DFT results

[PBEsol] α-cristobalite SiO2(101) with 4.9 single silanols per nm², band of the O-H stretch of hydrogen-bonded OH bonded to Si (one mode per cell) at the reacting site before the step Hf-O-H* + SiMe3(NMe2) → Hf-O-SiMe3* + HNMe2 (earlier: HfCl4 binds at O-H and loses Cl as HCl, then H2O replaces the grafted group's Cl with OH, releasing HCl (three times)), 1.6 nm² cell (remark: such values missed their lab check in r2SCAN+rVV10): harmonic wavenumber = 3054 cm-1